Formula & System & Functional & Remark & Result \\
\hline
α-cristobalite SiO₂(101) with 4.9 Q³ silanols/nm² & surface O atom (bonded to Si, and to Mo of the adsorbate; 0.1 Å above the adsorbate-free surface's top heavy atom) beside the adsorbed product of the step O-MoOCl3* + H2O → O-MoCl3(OH)2* (earlier: MoOCl4 binds at O-H and loses Cl as HCl), coverage 0.61 per nm² & r2SCAN ΔSCF on r2SCAN+rVV10 geometries & its lab check passed, but had no case like this; the product may have lower forms & O 1s binding energy (referenced to the vacuum level of the adsorbate-free surface, calibrated to one measured line) 537.69 eV; O 1s core-level shift with respect to the substrate line -0.28 eV; O 1s XPS shift due to initial-state effects, measured from the substrate's own peak 1.03 eV; final-state term of ΔEB(O 1s) relative to the substrate peak -1.31 eV \\
hydroxylated (0001) surface of α-Al₂O₃ with a bridging OH density of 15.3 nm⁻² & surface O atom (bonded to H and Al, and to Al of the adsorbate; donating 2 H bonds to O; 0.2 Å above the adsorbate-free surface's top heavy atom) beside intact adsorbed AlMeCl2, coverage 0.73 per nm² & HSE06 ΔSCF on r2SCAN+rVV10 geometries & its lab check passed, but had no case like this & O 1s binding energy (referenced to the vacuum level of the adsorbate-free surface, calibrated to one measured line) 536.58 eV; O 1s core-level shift with respect to the substrate line 2.42 eV \\
clean W(110) & O atom (bonded to C, and to 3 W of the surface) of intact adsorbed acetone, coverage 0.88 per nm² & PBEsol ΔSCF on r2SCAN+rVV10 geometries & its lab check passed, but had no case like this & O 1s core-electron binding energy (CEBE) from EF on a scale anchored to one measured line 532.07 eV \\
bare, unpassivated amorphous InGaZnO₄ & surface O atom (bonded to Ga, Zn and In; 2.0 Å below the surface's top heavy atom) & r2SCAN ΔSCF on r2SCAN+rVV10 geometries & its lab check passed, but had no case like this; one small patch, and a learned potential made the glass & O 1s BE (vs. E_vac, one-point calibration to experiment) 536.06 eV; O 1s core-level shift with respect to the substrate line 0.02 eV; O 1s XPS shift due to initial-state effects, measured from the substrate's own peak -0.07 eV; final-state term of ΔEB(O 1s) relative to the substrate peak 0.09 eV \\
hydroxylated monoclinic HfO2(-111), with 2.3 terminal OH and 2.3 bridging OH per nm² & O atom (bonded to C; accepting an H bond from O; one of 2 alike) of intact adsorbed Mo(CO)6, coverage 0.76 per nm² & r2SCAN ΔSCF on r2SCAN+rVV10 geometries & its lab check passed, but had no case like this; a bond of the surface opens & O 1s binding energy (referenced to the vacuum level of the adsorbate-free surface, calibrated to one measured line) 538.38 eV; O 1s core-level shift with respect to the substrate line 3.17 eV; O 1s XPS shift due to initial-state effects, measured from the substrate's own peak 2.65 eV; final-state term of ΔEB(O 1s) relative to the substrate peak 0.52 eV \\
NH₂- and NH-covered beta-phase Si₃N₄(0001) (6.0 and 6.0 per nm², respectively) & O atom (in C12H27HfO3; bonded to C and Hf; accepting an H bond from N; one of 3 alike) of the adsorbed product of the step N-H* + Hf(OtBu)4 → N-Hf(OtBu)3* + tBuOH, coverage 0.67 per nm² & r2SCAN ΔSCF on r2SCAN+rVV10 geometries & its lab check passed, but had no case like this; the product may have lower forms & O 1s binding energy (referenced to the vacuum level of the adsorbate-free surface, calibrated to one measured line) 534.92 eV \\
bare Si(100), with buckled dimers (p(2×2)) & O atom (bonded to C, and to Si of the surface; O-C 1.20 Å, O-surface Si 1.95 Å) of intact adsorbed Cr(CO)6, coverage 0.85 per nm² & PBEsol ΔSCF on r2SCAN+rVV10 geometries & its lab check passed, but had no case like this; less sure, as electrons probably drifted into a level that the hole pulls down & O 1s binding energy (referenced to the vacuum level of the adsorbate-free surface, calibrated to one measured line) 538.73 eV \\
TiN(001)/a-HfO₂/TiN(001) stack & O atom (bonded to 2 Hf at 1.99 to 2.11 Å and 1 Ti at 2.11 Å; 2.1 Å into the amorphous HfO2 from the electrode's outer plane) in a stack & LAK ΔSCF on r2SCAN geometries & atoms' shifts narrowly missed their lab check; one small model of the interface; the stack has a lower, rebuilt form; the oxide's binding energies are probably too high & BE(O 1s) from the Fermi level after calibration against a single measured line 530.76 eV \\